Simulation summary

At the r2SCAN level, monoclinic Sc6Mn3Ni6RuGa2 [C2/m] shows a formation energy of -0.46 eV/atom.

According to r2SCAN, tetragonal HfNbNi2 [P4/mmm] has a formation energy of -0.18 eV/atom.

According to r2SCAN+U, Li2V3O5 [P41] has a formation energy of -2.38 eV/atom.

According to r2SCAN, Sr2Ga2Ta2O9 [P-3m1] has a formation energy of -2.79 eV/atom.

At the r2SCAN+rVV10 level, trigonal GeSb2Se6 [P-31m] shows a formation energy of -0.17 eV/atom.

At the r2SCAN level, tetragonal Nb2V5BeSiB4 [P4/mcc] shows a formation energy of -0.66 eV/atom.

At the r2SCAN+U level, monoclinic HoCr2O5 [P21/c] shows a formation energy of -2.81 eV/atom.

At the r2SCAN level, monoclinic Y3MoN5 [P21/m] shows a formation energy of -1.48 eV/atom.